Calculated properties

| Formula | Symmetry | System | Functional | Theoretical E_g [eV] |
|---|---|---|---|---|
| α′-Ag3In | - | - | r2SCAN | 0.00 |
| LaMn2Si2 | I4/mmm | (101) face, 11.1 Å thick film | PBE | 0.00 |